GeSiO4 in Cc, (010) surface, 13.3 Å film | DFT (PBEsol) | IP 7.50 eV
wurtzite AlN in P63mc, (11-20) surface, 9.4 Å film | DFT (r2SCAN) | IP 6.06 eV; vs experiment: AlN (P63mc): ionisation energy = 9.5 eV (air-exposed epitaxial film, unchanged after sputter and anneal, synchrotron ARUPS)